{"compound": "non-crystalline InGaZnO4 formed by cooling at 270 kelvin per picosecond", "system": "O atom (bonded to 2 In and 1 Ga; 3.26 Å from the defect) at interstitial H (charge -1; as a hydroxyl; nearest metals Zn at 2.5 Å, In at 2.7 Å, Ga at 2.9 Å, In at 3.0 Å and In at 3.0 Å)", "method": "r2SCAN", "remark": "such values missed their lab check; a learned potential made the glass; it may ionize in a larger cell; metals trap two of the electrons, and in HSE06 such forms are almost never as stable as charge +1", "¹⁷O quadrupolar coupling constant C_Q [MHz]": 4.08, "electric field gradient asymmetry parameter": 0.45}
{"compound": "a-In–Ga–Zn–O with cation ratio In:Ga:Zn = 2:1:1", "system": "O atom (bonded to 3 In and 1 Zn at 2.01 to 2.13 Å), defect-free, melt-quenched sample 2", "method": "r2SCAN", "remark": "such values missed their lab check; a learned potential made the glass", "¹⁷O quadrupolar coupling constant C_Q [MHz]": -1.50, "electric field gradient asymmetry parameter": 0.82}